[r2SCAN] anatase titanium dioxide: Hill shear modulus = 63.08 GPa, Hill-averaged Young's modulus = 171.0 GPa, C11 = 371.3 GPa, C12 = 150.4 GPa, C13 = 150.7 GPa; vs experiment: TiO2 (rutile, P42/mnm): shear modulus 110 GPa (298 K), Young's modulus 293 GPa
[Stillinger-Weber (force field)] Cd2Hg2SeTe3 [R3m, no. 160]: Hill shear modulus = 18.15 GPa, Hill-averaged Young's modulus = 47.93 GPa, C11 = 71.35 GPa, C12 = 32.90 GPa, C13 = 29.77 GPa, C33 = 73.16 GPa
[MACE-MPA-0 (machine-learned potential)] Nb2AlSb3 (niobium aluminum antimonide) [P-4m2, no. 115]: Hill shear modulus = 78.44 GPa, Hill-averaged Young's modulus = 199.8 GPa, C11 = 225.4 GPa, C12 = 136.8 GPa, C13 = 87.94 GPa, C33 = 250.7 GPa
[PBEsol] RbCa2TaO5 (rubidium calcium tantalum oxide) [Immm, no. 71]: Hill shear modulus = 61.76 GPa, Hill-averaged Young's modulus = 157.7 GPa, Poisson's ratio (Hill) = 0.277, polycrystalline longitudinal sound velocity = 6.073 km s⁻¹, shear sound speed (polycrystalline) = 3.373 km s⁻¹
[PET-OMAD-S (machine-learned potential)] Hg3Zn4Se7 (mercury zinc selenide) [I-4m2, no. 119]: Hill shear modulus = 20.95 GPa, Hill-averaged Young's modulus = 55.96 GPa, C11 = 89.55 GPa, C12 = 30.57 GPa, C13 = 48.76 GPa, C33 = 74.77 GPa
[PET-OMAD-S (machine-learned potential)] Mo6GaGe (molybdenum gallium germanide) [Pm-3, no. 200]: Hill shear modulus = 122.9 GPa, Hill-averaged Young's modulus = 313.4 GPa, maximum phonon frequency at Γ (simulation cell) = 267.4 cm⁻¹, alloy formation enthalpy from the Pm-3n parent compounds Mo3Ge and Mo3Ga = -6.198 meV per atom, Poisson's ratio (Hill) = 0.275, polycrystalline longitudinal sound velocity = 6.266 km s⁻¹
[MACE-MPA-0 (machine-learned potential)] MgZnCdBeSe4 [I-4, no. 82]: Hill shear modulus = 23.78 GPa, Hill-averaged Young's modulus = 62.21 GPa, C11 = 76.90 GPa, C12 = 43.83 GPa, C13 = 43.97 GPa, C33 = 69.61 GPa
[PET-MAD-S 1.6 (machine-learned potential)] In3GaTeSe2S [Pm, no. 6]: Hill shear modulus = 17.52 GPa, Hill-averaged Young's modulus = 42.83 GPa, maximum phonon frequency at Γ (simulation cell) = 315.8 cm⁻¹, alloy formation enthalpy from the Pm parent compounds In3GaTeS3 and In3GaTeSe3 = 0.485 meV per atom, Poisson's ratio (Hill) = 0.222, polycrystalline longitudinal sound velocity = 2.970 km s⁻¹
[PET-OMat-S (machine-learned potential)] In7P4As2Sb [R3m, no. 160]: Hill shear modulus = 26.58 GPa, Hill-averaged Young's modulus = 67.76 GPa, C11 = 88.90 GPa, C12 = 31.83 GPa, C13 = 27.45 GPa, C33 = 99.45 GPa
[MACE-MPA-0 (machine-learned potential)] Al5Ge3 [P1]: Hill shear modulus = 13.89 GPa, Hill-averaged Young's modulus = 37.74 GPa, Poisson's ratio (Hill) = 0.359, polycrystalline longitudinal sound velocity = 4.241 km s⁻¹, shear sound speed (polycrystalline) = 1.991 km s⁻¹, elastic Debye temperature θD = 242.2 K
[PBEsol] Pb5SnS5Se [P3m1, no. 156]: Hill shear modulus = 32.31 GPa, Hill-averaged Young's modulus = 81.70 GPa, C11 = 99.01 GPa, C12 = 29.59 GPa, C13 = 44.88 GPa, C33 = 83.37 GPa
[PET-MAD-S 1.6 (machine-learned potential)] CsTlAg2Br3Cl [P1, no. 1]: Hill shear modulus = 4.75 GPa, Hill-averaged Young's modulus = 12.55 GPa, maximum phonon frequency at Γ (simulation cell) = 262.9 cm⁻¹, Poisson's ratio (Hill) = 0.322, polycrystalline longitudinal sound velocity = 1.911 km s⁻¹, shear sound speed (polycrystalline) = 0.980 km s⁻¹
[SevenNet-0+D3(BJ) (machine-learned potential)] MgZrTiO5 (magnesium zirconium titanium oxide) [Cmc2_1, no. 36]: Hill shear modulus = 56.92 GPa, Hill-averaged Young's modulus = 151.6 GPa, maximum phonon frequency at Γ (simulation cell) = 726.0 cm⁻¹, alloy formation enthalpy from the Cmcm parent compounds MgTi2O5 and MgZr2O5 = 17.62 meV per atom, Poisson's ratio (Hill) = 0.332, polycrystalline longitudinal sound velocity = 7.497 km s⁻¹
[PBEsol] SnSi2 [I-4m2]: Hill shear modulus = 43.22 GPa, Hill-averaged Young's modulus = 107.6 GPa, C11 = 134.3 GPa, C12 = 28.17 GPa, C13 = 49.04 GPa
[PET-OMat-S (machine-learned potential)] Ba4CaTe5 [R-3m]: Hill shear modulus = 16.80 GPa, Hill-averaged Young's modulus = 42.34 GPa, C11 = 49.52 GPa, C12 = 16.51 GPa, C13 = 21.55 GPa, C33 = 46.32 GPa
[PBEsol] ZnAl2Se2S2 [P2, no. 3]: Hill shear modulus = 29.11 GPa, Hill-averaged Young's modulus = 73.63 GPa, maximum phonon frequency at Γ (simulation cell) = 447.7 cm⁻¹, alloy formation enthalpy from the P-42m parent compounds ZnAl2Se4 and ZnAl2S4 = 5.210 meV per atom, Poisson's ratio (Hill) = 0.265, polycrystalline longitudinal sound velocity = 4.943 km s⁻¹